α-cristobalite SiO2 cut along the (101) plane and hydroxylated to 4.9 Q³ Si–OH groups per nm², etch step (*O)SiF3 + FNO(g) → *ONO + SiF4(g) (FNO breaking the last Si-O back bond; once the site has reacted with 2 HF), simulation cell of 1.63 nm²
functional: r²SCAN+rVV10
length of the newly formed O–N bond in the product: 1.60 Å